r2SCAN+rVV10 run on Cs₆AuSbPo (Imm2, No. 44) finished: ρ = 4.27 g/cm^3, E_hull (compound itself excluded from the hull) = 65 meV per atom, E_coh = 2.17 eV/atom
r²SCAN run on L10 FeNi (P4/mmm) finished: bulk modulus B = 196 GPa
r²SCAN run on KCuZnS₂ (I4̄m2, No. 119) finished: atomic volume = 20.0 Å³ per atom
r²SCAN run on MnRhAs (P4/nmm) finished: magnetic moment = 0.00 μB/atom
HSE06 run on HgHfF6 (P-6) finished: theoretical minimum direct energy gap = 5.73 eV
r²SCAN run on Ag₃TeO₃ (R3̄, No. 148) finished: magnetic moment = 0.00 μB/atom
r²SCAN run on Ni₂Al (P3̄m1, No. 164) finished: formation energy from the elements = -0.48 eV/atom
PBE run on KBeAs (P6₃/mmc, No. 194) finished: magnetic moment = 0.00 μB/atom
r2SCAN+U run on LiLa₂NiO₆ (R3̄, No. 148) finished: atomic volume = 11.1 Å³ per atom
HSE06 run on Ra₃IBr₅ (Imm2, No. 44) finished: theoretical Eg = 4.97 eV
r²SCAN run on OsBrF₅ (P4/n, No. 85) finished: ρ = 4.77 g/cm^3, E_hull (compound itself excluded from the hull) = 56 meV per atom, E_coh = 3.58 eV/atom, total density of states (TDOS) at EF = 0.66 per eV per atom
r2SCAN+U+V (U and V by linear response) run on MnCrCl₄ (Fdd2, No. 43), element: Cr finished: largest atomic magnetic moment from r²SCAN+U+V = 4.54 μ_B
r²SCAN run on Li₂FeN₂ (Ibam, No. 72) finished: shear modulus G = 52 GPa, elastic modulus (E) = 130 GPa
r²SCAN run on Sr₅CaSn₃ (Imm2, No. 44) finished: formation energy from the elements = -0.73 eV/atom
HSE06 run on Lu₄B₂O₉ (P2₁/m, No. 11) finished: theoretical minimum direct energy gap = 6.14 eV, ρ = 7.95 g/cm^3, E_hull (compound itself excluded from the hull) = 48 meV per atom
HSE06 run on ordered Hg₀.₅Cd₀.₅Se (Pna2₁, No. 33) finished: theoretical Eg = 0.72 eV
r2SCAN+U run on Mg5Ni2O8 (Immm) finished: magnetic moment = 0.00 μB/atom
r²SCAN run on Li₃CaSiN₃ (P1̄, No. 2) finished: formation energy from the elements = -1.04 eV/atom
r2SCAN+U run on Ca₃Mn₂Si₃O₁₂ (I4₁/a, No. 88) finished: ρ = 3.82 g/cm^3, E_hull (compound itself excluded from the hull) = 5 meV per atom
vdW-DF-cx run on ordered TaTe₀.₅Se₁.₅ (P6₃mc, No. 186) finished: formation energy from the elements = -0.69 eV/atom
r²SCAN run on LiAgF₃ (Im3̄, No. 204) finished: ρ = 5.24 g/cm^3, E_hull (compound itself excluded from the hull) = 16 meV per atom, E_coh = 3.47 eV/atom, total density of states (TDOS) at EF = 0.65 per eV per atom
r2SCAN+U run on FeThI₅Br (C2/m, No. 12) finished: ρ = 4.47 g/cm^3, E_hull (compound itself excluded from the hull) = 46 meV per atom
r²SCAN run on Ac2NiTiO6 (R-3) finished: formation energy from the elements = -3.21 eV/atom
HSE06 run on RbBiAl₂O₆ (C2/m, No. 12) finished: theoretical Eg = 4.00 eV